Simulation summary

C8H6Br2O [P212121, No. 19] | r2SCAN+rVV10 | n-type DOS effective mass 7.5 m0 | effective density of states in the conduction band at room temperature 5.2e+20 per cm³ | energy offset of the second conduction band from the first 0.00 eV | effective mass (holes) 18 m0 | mh* (DOS) 16 m0 | 300 K effective density of valence-band states NV 1.6e+21 per cm³
MnGa2MoO8 [Cmmm, No. 65] | r2SCAN+U | n-type DOS effective mass 0.92 m0 | effective density of states in the conduction band at room temperature 2.2e+19 per cm³ | spacing of the two lowest conduction bands in the spin channel of the CBM 0.86 eV | effective mass (holes) 2.0 m0 | mh* (DOS) 2.0 m0 | 300 K effective density of valence-band states NV 7e+19 per cm³
KInGe2O6 [C2/c, No. 15] | DFT-r2SCAN | n-type DOS effective mass 0.34 m0 | effective density of states in the conduction band at room temperature 5.1e+18 per cm³ | energy offset of the second conduction band from the first 2.68 eV | effective mass (holes) 7.3 m0 | mh* (DOS) 14 m0 | 300 K effective density of valence-band states NV 1.3e+21 per cm³
AgNb3O8 [P21/c, No. 14] | DFT-r2SCAN | n-type DOS effective mass 11 m0 | effective density of states in the conduction band at room temperature 8.7e+20 per cm³ | energy offset of the second conduction band from the first 0.00 eV | effective mass (holes) 6.8 m0 | mh* (DOS) 7.9 m0 | 300 K effective density of valence-band states NV 5.6e+20 per cm³